Relaxed structures from a DFT study of these cases:
- N on O's site with added F near the interface of amorphous SiO2 on amorphous InGaZnO4
- N on O's site near the interface of amorphous SiO2 on amorphous InGaZnO4

They can include metastable forms and reference structures, such as a clean host or a free molecule. Learned potentials proposed many of the starting structures, and made any amorphous part.

A periodic cell (FGa20In20NO149Si35Zn20, charge +1, net moment 1 μB), relaxed in r2SCAN:
246
Lattice="11 0 0 0 11 0 0 0 26.3236" pbc="T T T"
Si 9.327 10.048 0.127
O 4.755 10.267 0.057
O 7.633 9.935 0.184
O 6.73 1.859 0.37
O 9.781 0.514 0.473
O 1.534 7.453 0.518
Zn 8.845 2.112 0.586
O 4.645 3.717 0.555
Zn 0.442 5.746 0.61
Ga 6.29 0.132 0.718
O 2.15 2.494 0.73
O 2.111 10.418 0.813
In 5.379 5.771 0.873
O 9.529 5.986 0.987
O 6.586 7.463 1.168
O 9.994 8.998 1.203
In 8.593 7.531 1.859
Ga 0.914 8.67 1.91
Zn 2.985 3.853 1.972
In 1.907 0.981 2.194
O 9.058 3.149 2.186
O 1.054 4.697 2.228
O 6.075 10.728 2.478
O 4.3 5.368 2.646
Zn 4.649 9.314 2.67
O 2.751 8.407 2.813
Ga 10.677 3.564 2.885
O 6.014 2.766 3.087
O 0.004 7.435 3.108
O 0.772 10.202 3.147
O 3.539 10.892 3.308
O 0.496 1.992 3.385
O 3.169 2.508 3.447
Zn 7.89 2.404 3.49
Ga 5.56 4.432 3.701
Zn 3.688 6.939 3.72
O 8.161 8.454 3.666
Zn 7.422 10.206 3.826
O 7.018 5.533 3.937
Zn 0.779 5.846 3.948
In 5.07 1.15 3.978
Ga 2.302 9.784 4.128
O 8.609 0.692 4.211
O 5.161 8.161 4.259
O 10.308 4.481 4.509
In 10.678 0.514 4.643
Zn 6.84 7.325 4.815
In 9.946 8.1 4.786
O 2.455 6.095 4.968
Ga 2.577 2.168 5.159
O 6.186 10.813 5.266
O 1.792 0.513 5.416
O 7.331 2.902 5.435
O 4.778 4.458 5.376
In 8.26 4.84 5.524
O 2.745 8.962 5.682
O 10.591 9.751 5.779
O 4.287 1.816 5.925
O 8.566 6.903 5.892
Zn 5.046 9.299 5.964
O 0.21 6.888 6.055
Zn 10.856 3.572 6.213
In 7.968 1.051 6.337
O 10.157 1.758 6.312
O 1.887 3.511 6.313
Ga 3.23 4.92 6.272
Ga 1.925 7.463 6.42
Ga 5.698 3.311 6.583
O 6.115 7.907 7.033
In 2.017 10.447 7.245
O 9.539 4.679 7.294
O 6.794 4.635 7.359
O 3.128 6.378 7.467
Ga 9.995 6.544 7.455
O 8.18 10.355 7.534
O 6.182 1.684 7.597
O 4.232 10.093 7.645
Ga 4.514 0.914 7.693
Zn 10.073 9.679 7.66
O 4.045 3.835 7.814
O 1.451 8.559 7.971
Ga 7.493 8.68 7.995
Zn 4.943 6.861 8.144
O 2.764 1.246 8.284
Zn 10.41 1.594 8.32
O 9.211 7.992 8.339
Ga 2.398 3.035 8.374
O 8.55 2.13 8.45
O 0.341 10.912 8.483
Ga 8.044 3.968 8.552
O 0.39 6.066 8.727
O 0.606 3.147 8.861
Ga 6.908 1.435 9.366
In 1.992 7.181 9.414
Zn 4.951 4.032 9.595
O 5.042 0.767 9.734
Ga 10.828 4.608 9.671
O 4.011 7.776 9.678
O 6.805 9.08 9.698
O 6.863 6.171 9.848
O 6.705 3.269 9.862
O 9.025 4.836 9.918
In 4.753 9.685 9.864
N 5.583 5.888 10.083
Zn 0.903 9.932 10.139
O 3.198 3.247 10.214
F 2.983 5.832 10.844
O 2.802 10.278 10.829
O 7.627 0.743 10.909
In 3.213 1.288 10.933
O 10.256 10.546 10.909
In 8.342 9.728 10.961
O 1.261 8.217 11.131
Ga 8.167 5.901 11.193
O 0.465 5.055 11.364
Ga 4.576 6.84 11.43
O 9.707 2.661 11.485
Zn 2.12 4.032 11.594
O 9.02 7.42 11.701
In 7.667 2.741 11.791
Ga 10.547 1.085 11.892
O 1.274 1.855 11.929
O 4.736 8.615 12.075
O 5.646 2.594 12.337
In 0.145 7.016 12.418
O 7.471 4.785 12.459
Zn 10.481 3.968 12.693
In 2.652 9.129 12.785
O 7.57 9.568 12.897
O 3.556 1.182 13.043
O 4.448 5.792 13.05
O 2.137 6.998 13.417
O 9.878 0.211 13.453
Si 5.053 1.623 13.536
O 2.346 4.253 13.496
Zn 8.511 8 13.616
Ga 5.734 9.298 13.576
O 5.888 0.229 13.669
O 10.149 5.63 13.676
O 10.413 8.543 13.726
Zn 7.865 0.328 13.763
O 1.319 10.404 13.773
In 5.888 4.309 13.862
Si 3.011 5.702 13.913
In 1.844 2.045 14.037
O 8.143 2.24 14.019
O 10.8 2.766 14.177
Si 10.794 10.048 14.179
O 6.578 7.821 14.392
O 4.02 9.311 14.521
O 5.022 2.636 14.764
Si 9.395 2.651 15.004
Si 9.701 5.566 15.235
O 8.597 6.767 15.434
O 6.328 5.364 15.496
O 3.378 5.714 15.485
O 9.033 4.137 15.557
Si 6.934 6.81 15.623
O 10.35 10.16 15.741
O 2.055 2.1 16.006
Si 3.995 9.759 16.106
O 9.625 1.654 16.248
O 10.991 5.792 16.154
O 5.344 10.627 16.286
O 2.691 10.601 16.515
O 7.853 10.819 16.471
Si 9.447 0.107 16.689
Si 3.542 5.162 17.015
O 6.565 7.466 17.041
O 4.367 3.798 17.055
O 4.136 8.51 17.102
Si 2.421 1.079 17.174
Si 6.468 0.232 17.257
O 6.269 1.832 17.373
O 2.041 4.969 17.611
Si 0.544 5.573 17.652
Si 4.934 2.588 17.937
Si 5.181 7.558 17.888
O 3.751 1.485 18.024
O 4.385 6.164 17.974
O 1.216 0.999 18.244
O 9.864 10.841 18.213
O 0.579 7.054 18.305
O 10.54 4.614 18.491
O 6.425 10.588 18.741
Si 10.873 0.773 19.086
O 10.024 2.133 19.312
O 5.679 8.131 19.325
O 5.36 3.155 19.398
O 2.611 8.157 19.642
Si 10.308 3.645 19.77
Si 1.166 7.429 19.751
Si 5.847 9.647 19.92
O 3.112 4.019 20.407
O 4.336 10.021 20.386
O 0.241 0.081 20.487
O 0.166 8.441 20.517
O 1.359 6.067 20.588
O 0.64 3.562 20.664
Si 4.694 3.888 20.659
O 9.101 4.195 20.724
O 5.223 5.409 20.866
Si 3.326 8.878 20.915
Si 1.778 4.597 21.084
O 6.74 9.774 21.252
Si 0.592 9.771 21.354
O 2.163 9.639 21.74
O 4.048 7.709 21.796
O 4.965 3.033 22.003
Si 4.999 6.434 22.097
Si 8.821 3.978 22.303
O 6.479 6.953 22.445
O 7.541 3.033 22.527
O 1.931 4.695 22.681
O 10.805 9.845 22.739
O 6.063 0.833 22.838
Si 6.739 10.363 22.785
O 8.897 8.032 22.873
Si 6.102 2.431 22.974
O 10.163 3.42 23.005
O 8.531 5.399 23.101
O 8.311 10.595 23.148
O 4.367 5.573 23.348
Si 7.843 6.886 23.262
Si 9.425 9.471 23.44
O 6.05 9.369 23.836
Si 2.914 5.051 23.896
O 5.765 2.875 24.499
Si 10.577 3.401 24.578
O 2.329 6.336 24.709
O 0.747 2.313 24.811
O 2.962 3.691 24.795
O 7.561 6.932 24.87
O 9.716 9.397 25.019
O 3.009 0.911 25.135
O 2.816 9.071 25.075
O 10.913 4.884 25.194
O 9.137 3.123 25.316
Si 2.252 2.353 25.431
In 8.707 5.228 25.608
In 6.151 8.45 25.636
Si 2.725 7.557 25.697
Si 3.153 10.457 25.894
Si 5.95 3.181 26.074
O 4.282 7.258 26.167
O 6.879 4.523 26.303

A periodic cell (FGa20In20NO149Si35Zn20, charge +6), relaxed in r2SCAN:
246
Lattice="11 0 0 0 11 0 0 0 26.3236" pbc="T T T"
O 6.844 4.521 -0.002
Si 9.368 10.08 0.112
O 7.699 10.046 0.18
O 4.677 10.226 0.241
O 6.739 1.881 0.428
Zn 8.78 2.135 0.529
Zn 0.487 5.712 0.488
O 1.595 7.377 0.525
O 9.913 0.55 0.604
Ga 6.267 0.138 0.701
O 1.992 2.377 0.696
O 4.628 3.665 0.691
O 1.929 10.264 0.747
In 5.415 5.782 0.961
O 9.578 5.974 0.955
O 10.045 9.012 1.142
O 6.654 7.491 1.168
In 0.842 0.817 1.571
In 8.664 7.539 1.841
Ga 0.973 8.642 1.839
Zn 2.952 3.606 1.962
O 9.141 3.222 2.096
O 1.118 4.706 2.155
O 6.15 10.85 2.495
Zn 4.642 9.477 2.594
O 4.353 5.505 2.731
Ga 10.756 3.62 2.834
O 2.741 8.537 2.769
O 10.983 7.488 3.08
O 0.644 10.239 3.143
O 0.527 2.009 3.251
Zn 7.961 2.452 3.334
O 6.141 2.885 3.348
O 3.607 10.99 3.391
O 8.202 8.541 3.627
Zn 3.717 7.113 3.664
O 3.414 2.951 3.751
Ga 5.485 4.533 3.814
Zn 0.869 5.923 3.751
Zn 7.546 10.326 3.77
In 5.096 1.226 3.943
O 7.006 5.607 3.946
Ga 2.275 9.951 4.018
O 8.671 0.894 4.197
O 5.175 8.332 4.253
O 10.461 4.494 4.513
In 10.745 0.635 4.67
Zn 6.865 7.436 4.766
In 9.982 8.22 4.776
O 2.429 6.223 4.878
Ga 2.664 2.23 5.22
O 6.371 0.007 5.257
In 8.475 4.93 5.275
O 1.774 0.666 5.476
O 4.904 4.591 5.62
O 2.404 9.068 5.607
O 7.435 3.155 5.837
O 8.591 6.934 5.843
O 10.139 9.971 5.822
Zn 5.199 9.517 5.862
O 4.323 1.855 6.075
Ga 3.197 5.09 6.082
O 0.156 7.007 6.103
In 8.066 1.091 6.324
O 10.256 1.883 6.322
Zn 10.903 3.698 6.341
Ga 5.707 3.077 6.475
Ga 1.848 7.554 6.467
O 2.114 3.609 6.599
O 6.209 8.12 6.946
In 2.084 10.473 7.237
O 9.446 4.734 7.3
O 3.099 6.411 7.408
Ga 9.911 6.628 7.457
O 4.215 10.091 7.482
O 6.223 1.655 7.665
Zn 10.007 9.806 7.75
Ga 4.598 0.825 7.897
O 6.934 5.287 7.924
Zn 4.827 7.267 7.944
O 8.008 10.617 7.934
O 5.065 4.285 8.125
N 5.714 5.369 8.12
O 1.573 8.601 8.115
Ga 7.456 8.809 8.108
Zn 10.534 1.6 8.31
O 9.181 8.12 8.31
O 2.815 1.287 8.39
O 8.697 2.084 8.413
Ga 2.273 3.023 8.495
O 0.407 10.929 8.477
Ga 8.19 3.834 8.656
O 0.344 6.133 8.727
O 0.508 3.245 8.899
Ga 7.201 1.134 9.255
In 2.065 7.088 9.458
Ga 10.724 4.745 9.716
O 4.145 7.622 9.722
O 5.077 0.591 9.784
O 6.815 8.874 9.849
O 6.896 3.053 9.869
O 8.897 4.985 9.93
O 3.272 3.251 10.138
Zn 0.933 9.759 10.085
In 4.825 9.552 10.173
Zn 5.218 3.753 10.552
O 6.007 5.651 10.733
O 10.287 10.401 10.845
O 7.7 0.518 10.916
In 3.148 1.179 10.86
F 3.046 5.73 10.873
O 2.808 10.144 10.862
In 8.404 9.476 11.134
O 1.26 8.09 11.151
Ga 7.808 5.77 11.28
O 9.707 2.56 11.395
O 0.412 5.002 11.396
Ga 4.691 6.698 11.456
Zn 2.043 3.938 11.562
Ga 10.558 0.979 11.806
O 1.272 1.813 11.806
O 8.735 7.296 11.754
In 7.697 2.455 11.857
O 4.762 8.494 12.135
O 5.58 2.55 12.181
In 0.181 6.908 12.481
O 7.692 4.49 12.627
Zn 10.237 3.952 12.652
In 2.641 9.004 12.841
O 3.505 1.179 12.983
O 4.505 5.664 13.089
O 7.585 9.49 13.108
O 9.849 0.135 13.364
Si 5.014 1.581 13.434
O 2.176 6.895 13.425
O 5.853 0.185 13.529
O 2.36 4.163 13.451
O 10.361 8.478 13.626
O 10.136 5.589 13.71
Zn 8.483 7.838 13.712
Ga 5.721 9.205 13.659
O 1.289 10.325 13.723
Si 3.051 5.588 13.918
Zn 7.826 0.202 14.009
In 1.8 2.049 13.975
In 6.03 4.277 13.974
O 8.121 2.102 14.075
O 10.755 2.717 14.084
Si 10.759 9.978 14.114
O 6.534 7.659 14.422
O 4.021 9.242 14.555
O 5.102 2.582 14.669
Si 9.406 2.576 15.004
Si 9.713 5.493 15.279
O 9.029 4.058 15.547
O 3.389 5.607 15.489
O 8.601 6.702 15.484
O 6.352 5.283 15.655
Si 6.939 6.743 15.724
O 10.293 10.064 15.668
O 2.146 2.074 15.936
Si 4.001 9.72 16.14
O 9.714 1.576 16.22
O 0.013 5.716 16.168
O 5.363 10.59 16.247
O 7.853 10.819 16.401
O 2.691 10.576 16.499
Si 9.467 0.036 16.661
Si 3.551 5.095 17.032
Si 2.436 1.059 17.144
O 4.414 3.744 17.063
O 6.561 7.475 17.091
O 4.14 8.507 17.172
Si 6.473 0.184 17.258
O 6.272 1.777 17.408
O 2.056 4.882 17.624
Si 0.565 5.508 17.673
Si 5.172 7.522 17.946
O 3.743 1.453 18.021
Si 4.95 2.545 17.983
O 4.384 6.122 17.973
O 1.169 1.046 18.133
O 9.877 10.78 18.182
O 0.613 6.987 18.318
O 10.538 4.56 18.491
O 6.44 10.493 18.716
Si 10.866 0.757 19.035
O 9.999 2.092 19.297
O 5.336 3.111 19.448
O 5.673 8.069 19.388
O 2.625 8.065 19.689
Si 10.284 3.606 19.772
Si 1.152 7.382 19.776
Si 5.838 9.605 19.932
O 0.351 0.079 20.401
O 3.094 4.069 20.398
O 4.319 9.979 20.37
O 0.163 8.446 20.484
O 0.617 3.523 20.675
Si 4.667 3.886 20.687
O 9.055 4.15 20.699
O 1.282 6.046 20.669
O 5.25 5.39 20.899
Si 3.33 8.83 20.943
Si 1.744 4.568 21.11
Si 0.614 9.772 21.307
O 6.698 9.768 21.289
O 2.162 9.602 21.754
O 4.059 7.691 21.853
O 4.88 3.038 22.05
Si 5.013 6.413 22.13
Si 8.77 3.977 22.278
O 6.479 6.97 22.506
O 7.459 3.096 22.573
O 10.768 9.941 22.649
O 1.932 4.604 22.711
Si 6.703 10.399 22.799
O 6.014 0.855 22.852
O 8.909 8.081 22.903
Si 6.036 2.452 23.007
O 10.108 3.365 22.958
O 8.568 5.416 23.083
O 8.273 10.639 23.154
Si 7.881 6.899 23.257
O 4.378 5.53 23.37
Si 9.426 9.544 23.399
Si 2.936 4.975 23.901
O 6.035 9.44 23.915
Si 10.566 3.351 24.503
O 5.703 2.84 24.559
O 0.724 2.247 24.746
O 2.344 6.24 24.747
O 2.977 3.618 24.828
O 7.622 6.938 24.879
O 9.792 9.581 24.976
O 10.895 4.829 25.14
O 2.878 8.992 25.08
O 2.973 0.826 25.175
O 9.132 3.092 25.281
Si 2.224 2.287 25.39
In 8.692 5.21 25.593
In 6.18 8.386 25.628
Si 2.781 7.475 25.692
Si 3.109 10.375 25.924
Si 5.902 3.183 26.117
O 4.341 7.196 26.16

A periodic cell (FGa20In20NO149Si35Zn20, charge +6), relaxed in r2SCAN:
246
Lattice="11 0 0 0 11 0 0 0 26.3236" pbc="T T T"
Si 9.355 10.089 0.115
O 7.693 10.046 0.234
O 4.639 10.249 0.203
O 6.724 1.885 0.408
Zn 0.483 5.757 0.409
Zn 8.76 2.143 0.452
O 1.591 7.419 0.539
Ga 6.23 0.142 0.639
O 9.899 0.573 0.561
O 4.616 3.672 0.637
O 1.987 2.4 0.662
O 1.934 10.315 0.76
In 5.378 5.782 0.869
O 9.586 6.047 0.942
O 6.583 7.514 1.139
O 10.049 9.062 1.183
In 0.794 0.879 1.514
In 8.594 7.586 1.769
Ga 0.957 8.709 1.829
Zn 2.958 3.629 1.901
O 9.136 3.31 1.973
O 1.11 4.732 2.099
O 6.048 10.901 2.444
Zn 4.667 9.448 2.616
O 4.296 5.486 2.655
Ga 10.72 3.668 2.773
O 2.731 8.607 2.788
O 0.674 10.338 3.134
O 0.494 2.072 3.197
Zn 7.931 2.556 3.191
O 0.023 7.602 3.164
O 6.115 2.971 3.257
Zn 3.668 7.09 3.55
O 8.161 8.629 3.544
O 3.367 2.764 3.635
Zn 0.805 5.944 3.614
Zn 7.572 10.457 3.641
Ga 5.522 4.628 3.735
O 7.063 5.648 3.787
In 5.068 1.33 3.874
O 8.681 1.024 4.043
O 3.884 10.688 4.032
Ga 2.236 9.972 4.072
O 5.155 8.224 4.205
O 10.437 4.548 4.487
In 10.698 0.719 4.619
Zn 6.851 7.458 4.625
O 2.367 6.193 4.826
In 9.883 8.329 4.769
O 6.447 0.166 5.159
Ga 2.631 2.288 5.219
In 8.446 4.985 5.22
O 1.691 0.752 5.462
O 4.888 4.706 5.517
Zn 5.203 9.714 5.565
O 1.974 9.088 5.672
O 7.398 3.234 5.772
O 8.442 7.003 5.805
O 9.876 10.118 5.79
O 4.269 2.042 6.101
Ga 3.226 5.153 6.133
In 8.042 1.164 6.232
O 10.961 7.184 6.222
Ga 1.73 7.391 6.185
O 10.2 1.928 6.311
Zn 10.832 3.747 6.357
Ga 5.689 3.226 6.467
O 2.087 3.693 6.578
O 5.886 8.406 7.068
O 4.051 10.366 7.066
In 1.934 10.564 7.219
O 9.338 4.801 7.288
O 2.87 6.508 7.389
Ga 9.673 6.697 7.48
O 6.189 1.747 7.595
Zn 9.756 9.88 7.727
Ga 4.516 0.954 7.81
Zn 4.14 8.489 7.82
O 6.848 5.283 7.854
O 7.849 10.669 7.953
O 4.877 4.365 8.051
N 5.636 5.412 8.221
Ga 7.205 8.878 8.221
Zn 10.514 1.588 8.302
O 8.949 8.181 8.329
O 2.702 1.371 8.419
O 8.679 2.124 8.425
Ga 2.235 3.137 8.498
O 0.295 10.813 8.466
Ga 8.119 3.874 8.649
O 2.379 8.85 8.57
O 5.221 6.417 8.701
O 0.437 3.328 8.793
O 0.143 6.257 8.754
Ga 7.163 1.147 9.137
In 1.903 7.046 9.437
O 4.961 0.725 9.677
Ga 10.67 4.774 9.71
O 6.817 3.075 9.824
O 8.859 4.954 9.972
O 6.746 8.871 10.03
O 3.182 3.403 10.17
Zn 1.077 9.786 10.199
Zn 5.169 3.768 10.652
F 3.422 6.244 10.659
O 7.474 0.393 10.837
In 3.024 1.209 10.767
In 5.313 10.105 10.931
O 10.322 10.356 10.904
O 6.088 5.59 10.962
O 3.003 10.159 11.095
O 1.27 8.061 11.173
In 8.477 9.409 11.209
O 9.67 2.448 11.389
O 0.418 5.005 11.366
Ga 7.876 5.691 11.425
O 1.212 1.809 11.697
In 7.673 2.364 11.702
Zn 1.924 3.812 11.669
O 8.752 7.269 11.835
Ga 10.575 0.929 11.871
Ga 4.881 6.544 11.906
O 5.644 2.523 12.185
O 4.828 8.351 12.201
In 0.247 6.874 12.548
Zn 10.088 3.932 12.635
O 7.918 4.305 12.695
O 3.402 1.544 12.902
In 2.703 8.951 12.901
O 5.425 10.924 12.933
O 4.445 5.419 13.226
Si 4.967 1.471 13.278
O 7.561 9.543 13.256
O 9.917 0.106 13.457
O 2.186 4.178 13.545
O 2.219 6.868 13.458
O 10.184 5.56 13.742
O 10.405 8.456 13.673
Zn 8.533 7.821 13.785
Ga 5.751 9.068 13.781
O 1.361 10.286 13.778
O 10.773 2.677 14.039
Si 3.017 5.521 14.019
In 1.812 2.102 14.131
Zn 7.993 0.112 14.249
O 8.159 2.037 14.231
Si 10.841 9.938 14.183
In 6.625 3.65 14.421
O 6.558 7.462 14.35
O 4.066 9.123 14.625
O 5.391 2.039 14.696
Si 9.531 2.512 15.065
Si 9.771 5.458 15.309
O 8.61 6.607 15.521
O 9.072 4.001 15.556
O 3.3 5.605 15.589
O 6.369 5.127 15.68
Si 6.937 6.598 15.699
O 10.365 10.007 15.739
O 2.083 2.074 16.077
O 0.077 5.66 16.18
Si 4.066 9.68 16.189
O 5.497 10.487 16.166
O 9.878 1.528 16.27
O 7.948 10.848 16.403
O 2.785 10.582 16.483
Si 9.573 10.998 16.742
O 4.395 3.676 17.029
O 6.539 7.386 17.022
Si 3.547 5.045 17.1
Si 6.52 0.156 17.246
Si 2.455 1.015 17.22
O 4.189 8.508 17.26
O 6.282 1.747 17.394
O 2.067 4.848 17.735
Si 0.585 5.495 17.716
Si 4.95 2.51 17.997
O 4.421 6.067 18.008
Si 5.21 7.465 17.97
O 3.784 1.391 18.078
O 1.229 0.872 18.242
O 0.608 6.995 18.309
O 9.896 10.733 18.268
O 10.513 4.559 18.479
O 6.491 10.445 18.683
Si 10.897 0.721 19.126
O 10.033 2.077 19.269
O 5.359 3.127 19.43
O 5.78 8.015 19.383
O 2.634 8.069 19.659
Si 10.293 3.588 19.758
Si 1.162 7.396 19.768
Si 5.899 9.56 19.922
O 4.376 9.942 20.317
O 3.113 4.075 20.396
O 0.266 0.097 20.546
O 0.187 8.46 20.493
O 0.635 3.518 20.64
O 1.28 6.044 20.639
Si 4.682 3.886 20.681
O 9.055 4.137 20.669
O 5.282 5.378 20.913
Si 3.353 8.834 20.901
Si 1.749 4.573 21.081
O 6.755 9.753 21.271
Si 0.639 9.76 21.359
O 2.212 9.626 21.724
O 4.066 7.686 21.819
O 4.882 3.021 22.034
Si 5.013 6.415 22.122
Si 8.774 3.979 22.248
O 7.465 3.1 22.544
O 6.464 6.979 22.534
O 1.911 4.624 22.689
O 6.066 0.85 22.815
O 10.863 9.823 22.756
Si 6.761 10.396 22.777
O 10.123 3.382 22.917
O 8.908 8.063 22.903
Si 6.051 2.441 22.971
O 8.561 5.412 23.061
O 8.337 10.632 23.125
Si 7.879 6.886 23.253
O 4.353 5.553 23.37
Si 9.454 9.511 23.409
Si 2.906 5 23.878
O 6.064 9.481 23.912
O 5.704 2.83 24.527
Si 10.539 3.365 24.47
O 0.693 2.257 24.736
O 2.3 6.254 24.748
O 2.953 3.641 24.804
O 7.624 6.923 24.882
O 9.753 9.523 25.007
O 2.941 0.846 25.137
O 10.869 4.834 25.126
O 2.821 9.021 25.06
O 9.089 3.096 25.211
Si 2.2 2.309 25.351
In 8.703 5.204 25.595
In 6.165 8.381 25.565
Si 2.747 7.505 25.667
Si 3.08 10.403 25.892
Si 5.898 3.185 26.074
O 4.31 7.226 26.118
O 6.837 4.523 26.3

A periodic cell (FGa20In20NO149Si35Zn20, charge +5, net moment 1 μB), relaxed in r2SCAN:
246
Lattice="11 0 0 0 11 0 0 0 26.3236" pbc="T T T"
Si 9.333 10.069 0.088
O 7.667 10.062 0.237
Zn 8.741 2.082 0.313
O 4.56 10.307 0.336
O 6.712 1.897 0.413
Zn 0.576 5.77 0.37
O 9.892 0.556 0.485
O 1.933 2.438 0.623
O 1.647 7.446 0.575
Ga 6.196 0.154 0.668
O 4.63 3.683 0.654
O 1.862 10.346 0.75
In 5.432 5.799 0.943
O 9.697 5.989 1.011
O 6.784 7.415 1.097
O 10.062 9.059 1.138
In 0.746 0.939 1.514
O 9.102 3.313 1.786
Zn 2.933 3.655 1.869
In 8.762 7.539 1.893
Ga 0.942 8.758 1.853
O 1.123 4.792 2.1
O 6.022 10.996 2.473
Zn 4.546 9.563 2.576
Ga 10.623 3.8 2.668
O 4.303 5.517 2.673
O 2.634 8.674 2.846
Zn 7.925 2.645 3.046
O 0.4 2.196 3.145
O 0.595 10.428 3.114
O 10.902 7.657 3.174
O 3.418 2.686 3.478
O 8.16 8.69 3.533
Zn 0.762 6.005 3.642
Zn 3.609 7.125 3.575
Zn 7.546 10.5 3.607
O 6.281 3.037 3.821
O 7.037 5.69 3.826
Ga 5.466 4.691 3.853
O 8.584 1.116 4.005
In 5.075 1.363 4.009
O 3.849 10.717 4.037
O 5.126 8.268 4.109
Ga 2.152 10.117 4.107
O 10.204 4.694 4.317
In 10.607 0.842 4.579
Zn 6.822 7.536 4.573
O 2.321 6.293 4.848
In 9.817 8.434 4.854
Ga 2.545 2.398 5.057
O 6.445 0.082 5.183
O 1.618 0.822 5.363
In 8.312 5.124 5.388
O 4.738 4.81 5.53
Zn 5.144 9.671 5.526
O 1.752 9.219 5.668
O 9.714 10.278 5.814
O 8.336 7.166 5.867
O 4.167 2.046 6.006
O 1.793 3.792 6.046
Zn 10.854 3.882 6.092
Ga 1.683 7.495 6.131
O 10.026 2.108 6.193
O 10.913 7.262 6.236
In 8.014 1.049 6.255
Ga 3.102 5.142 6.312
Ga 5.329 3.418 6.733
O 7.087 4.047 6.783
O 3.937 10.353 6.97
O 5.81 8.452 7.108
O 9.502 4.899 7.236
In 1.845 10.707 7.199
O 2.79 6.704 7.403
O 6.139 1.746 7.461
Ga 9.751 6.76 7.577
Ga 4.498 0.915 7.716
O 3.885 4.144 7.849
Zn 4.002 8.588 7.844
Zn 9.742 9.998 7.798
O 7.785 10.66 7.957
Zn 10.549 1.84 8.173
Ga 7.21 8.893 8.189
O 0.22 0.034 8.401
O 8.645 2.064 8.383
Ga 8.017 3.818 8.413
N 5.653 6.434 8.394
O 8.986 8.262 8.366
O 2.772 1.363 8.478
O 6.797 6.144 8.567
O 2.208 8.986 8.638
Ga 2.533 3.198 8.653
O 0.683 3.387 8.801
O 0.124 6.34 8.885
Ga 7.047 1.113 9.097
O 4.905 6.998 9.163
In 1.963 7.056 9.437
O 5.106 0.583 9.547
Ga 10.687 4.726 9.647
O 6.755 3.039 9.743
O 8.839 4.821 9.825
O 6.801 8.805 10.017
Zn 1.124 9.728 10.175
O 3.288 3.241 10.439
Zn 5.193 3.725 10.69
O 7.518 0.334 10.809
In 3.063 1.128 10.818
F 3.305 6.053 10.787
In 5.415 10.063 10.948
O 10.396 10.265 10.86
O 6.088 5.514 10.995
In 8.547 9.311 11.144
O 3.161 10.102 11.119
O 1.385 8.027 11.229
O 9.741 2.376 11.326
Ga 7.917 5.608 11.305
O 0.399 4.923 11.352
In 7.735 2.33 11.562
Zn 1.923 3.775 11.732
Ga 10.606 0.85 11.83
O 1.26 1.695 11.809
O 8.799 7.169 11.764
Ga 4.861 6.45 11.929
O 4.874 8.259 12.205
O 5.752 2.464 12.25
In 0.326 6.781 12.533
Zn 10.106 3.858 12.616
O 7.991 4.24 12.604
O 3.491 1.425 12.944
In 2.76 8.882 12.905
O 5.553 10.859 12.975
O 7.63 9.431 13.204
Si 5.05 1.394 13.326
O 4.495 5.325 13.278
O 9.953 0.02 13.408
O 2.276 6.787 13.489
O 2.213 4.101 13.609
O 10.447 8.37 13.624
O 10.22 5.5 13.729
Zn 8.583 7.7 13.726
Ga 5.819 8.971 13.763
O 1.397 10.203 13.783
O 10.798 2.611 14.02
Zn 8.012 0.062 14.129
In 1.827 1.969 14.093
Si 3.058 5.437 14.061
Si 10.866 9.851 14.146
O 8.198 1.977 14.217
In 6.646 3.596 14.306
O 6.625 7.387 14.368
O 4.137 9.056 14.622
O 5.445 1.982 14.742
Si 9.563 2.445 15.05
Si 9.832 5.386 15.297
O 8.679 6.537 15.528
O 9.138 3.934 15.561
O 6.452 5.029 15.64
O 3.352 5.57 15.628
Si 7.01 6.503 15.7
O 10.368 9.919 15.697
O 2.119 1.96 16.044
O 9.928 1.447 16.242
O 0.152 5.599 16.152
Si 4.126 9.599 16.187
O 5.527 10.443 16.195
O 7.973 10.794 16.401
O 2.829 10.473 16.492
Si 9.597 10.922 16.704
O 4.42 3.618 17.04
O 6.612 7.261 17.044
Si 3.592 4.995 17.128
Si 2.505 0.921 17.196
O 4.268 8.414 17.244
Si 6.564 0.109 17.256
O 6.328 1.698 17.437
Si 0.623 5.448 17.697
O 2.11 4.819 17.768
Si 4.979 2.451 18.001
Si 5.282 7.384 17.977
O 3.825 1.32 18.058
O 4.478 5.994 18.051
O 1.297 0.768 18.239
O 9.949 10.652 18.229
O 0.596 6.95 18.293
O 10.551 4.503 18.443
O 6.539 10.394 18.697
Si 10.943 0.642 19.085
O 10.106 2.012 19.2
O 5.341 3.083 19.444
O 5.832 7.963 19.389
O 2.615 8.027 19.627
Si 10.335 3.518 19.709
Si 1.141 7.364 19.75
Si 5.913 9.514 19.918
O 4.373 9.886 20.259
O 3.132 4.115 20.446
O 0.271 0.058 20.535
O 0.175 8.434 20.478
O 0.662 3.491 20.625
O 9.052 4.013 20.578
O 1.245 6.027 20.642
Si 4.699 3.869 20.694
O 5.355 5.34 20.933
Si 3.35 8.788 20.859
Si 1.74 4.571 21.1
O 6.712 9.716 21.302
Si 0.645 9.725 21.35
O 2.22 9.581 21.698
O 4.068 7.642 21.772
O 4.881 2.993 22.042
Si 5.03 6.393 22.118
Si 8.774 3.943 22.161
O 7.474 3.064 22.515
O 6.445 6.997 22.591
O 1.88 4.655 22.714
O 6.061 0.83 22.841
O 8.574 5.417 22.84
O 8.896 8.067 22.823
O 10.881 9.795 22.757
Si 6.766 10.38 22.796
O 10.134 3.392 22.854
Si 6.062 2.425 22.972
O 8.354 10.637 23.069
Si 7.921 6.846 23.183
O 4.347 5.536 23.352
Si 9.447 9.495 23.367
Si 2.91 5.002 23.89
O 6.116 9.493 23.985
Si 10.541 3.397 24.406
O 5.723 2.839 24.523
O 0.688 2.278 24.67
O 2.966 3.629 24.789
O 2.363 6.247 24.817
O 7.755 6.846 24.824
O 9.675 9.471 24.975
O 2.92 0.848 25.135
O 9.082 3.125 25.133
O 10.876 4.85 25.097
O 2.857 9.03 25.095
Si 2.177 2.312 25.325
In 6.349 8.314 25.573
In 8.741 5.184 25.703
Si 2.819 7.52 25.72
Si 3.049 10.423 25.928
Si 5.895 3.202 26.071
O 4.391 7.258 26.165
O 6.842 4.528 26.304
